Calculated properties

ReRa2AgS2O4 [I4/mmm] | PET-MAD-S 1.6 (machine-learned potential) | atomic volume 20.2 A^3/atom
GaNi2Ca [C2/m], titanium dopant on a calcium site (20-fold site), 1 of 9 replaced | SevenNet-l3i5 (machine-learned potential) | energy of substitution 0.80 eV
TaNb2MoC2 [P3m1], Zr substituting for Ta, 1 in 4 | TM (remark: doubtful: it includes the strain energy of another functional's geometry) | energy of substitution 0.10 eV
BaN3Cl [P21/m] | HSE | calculated min. direct gap 5.598 eV
Sn5CdTe6 [C2/m] | r²SCAN | mean interatomic distance between tellurium and its 6 nearest neighbouring atoms 3.162 angstrom
VPd3 [Pm-3m], (111) surface, 11.1 Å film | r²SCAN (remark: doubtful) | density of electronic states g(E) within roughly 0.2 eV on either side of the Fermi level 0.841 states/eV per atom
KRb4F5 [I4/mmm] | HSE | calculated band gap 7.56 eV
Mg2Pt9Sb [P4/mmm], neutral Mg vacancy, 24-atom cell | optB86b-vdW | density of electronic states g(E) within roughly 0.4 eV on either side of the Fermi level 0.701 states/eV per atom
Tl2HSBr, (100) surface slab, film thickness ~12 Å, plane indexed on the ordered lattice, In replacing the outermost Tl atoms | HSEsol | electron affinity 2.99 eV
Sr2Sb [I4/mmm] | r²SCAN | unit-cell edge length a 5.051 angstrom | lattice parameter c 17.80 angstrom; vs experiment: a = 5, c = 17.41 Å (X-ray diffraction)
Ru6V5Mg, (001) surface slab, t_film ≈ 13 Å, surface ∥ parent {110}_cubic | GGA-PBEsol | work function 4.92 eV
SiO2 [Im-3m], neutral O vacancy (site 1 of 2), 24-atom cell, Si-rich | HSE | energy of formation 1.83 eV
TiHf3S5Se3 [Cm], bromine dopant on a selenium site (next to 2 Hf and 1 Ti), 1 of 9 replaced | r2SCAN+D3(BJ) | energy of substitution -0.57 eV
Ba2MgSbO6 [Fm-3m], neutral O interstitial, 30-atom cell, from the pure elements | HSE (remark: doubtful: it includes the strain energy of another functional's geometry) | energy of formation 1.09 eV
SrCd2Ge2 [I4/mmm], (100) surface, 8.9 Å film | r²SCAN | work function 3.38 eV
Sn2AlTi5 [I4/mcm], (100) slab, t_film = 10.5 Å | PET-OMat-S (machine-learned potential) | surface formation energy 1.57 J/m²
Bi3Nb12Sb [Fm-3] | GGA-PBEsol | E_form -0.11 eV per atom
Zn2HgCdTe4 [P-4m2] | optB88-vdW | calculated width of the largest electronic gap close to EF 0.295 eV | calculated occupied-unoccupied gap 0.295 eV
GaCo2Zr5 [I4/mcm], aluminum dopant on a gallium site, 1 of 4 replaced | LDA (remark: doubtful: it includes the strain energy of another functional's geometry) | energy of substitution 0.58 eV
NbPd4 [I4/m] | vdW-DF2 | density of electronic states g(E) within roughly 0.4 eV on either side of the Fermi level 0.759 states/eV per atom
Hf2WSi2 [P4/mbm] | LDA | density of electronic states g(E) within roughly 0.4 eV on either side of the Fermi level 0.347 states/eV per atom
L12-ordered Cu3Ag, neutral silver vacancy, periodic cell with 32 atoms | r²SCAN | density of electronic states g(E) within roughly 0.4 eV on either side of the Fermi level 0.299 states/eV per atom
SrPb2Te2Se [C2/m] | r²SCAN | directional harmonic mean hole mass ⟨1/mh*⟩⁻¹ 0.331 mₑ | ΔE_mix vs. P-3m1 SrPb2Te3 and P-3m1 SrPb2Se3 7.033 meV per atom
TaSe2 (tantalum diselenide) [P-6m2] | optB88-vdW | density of electronic states g(E) within roughly 0.4 eV on either side of the Fermi level 0.678 states/eV per atom